At the r2SCAN ΔSCF on r2SCAN+rVV10 geometries level, a surface Zn atom (bonded to 4 O; 1.2 Å below the adsorbate-free surface's top heavy atom) beside intact adsorbed trisilylamine on hydroxylated wurtzite ZnO(0001) surface with 5.6 OH per nm² in bridge sites (coverage 0.92 per nm²) (remark: its lab check passed, but had no case like this; the slab has an unscreened polarization field; at best metastable, as a reacted form is lower; a bond of the surface opens) shows a relaxation contribution to the Zn 2p3/2 chemical shift with respect to the substrate peak of 0.11 eV.